We ran HSE06 on ThMn₂Si₂ (I4/mmm) and found that its calculated band-gap energy is 0.00 eV. We ran HSE06 on Rb₂PdCl₆ (P3̄m1) and found that its calculated Eg^dir is 2.44 eV.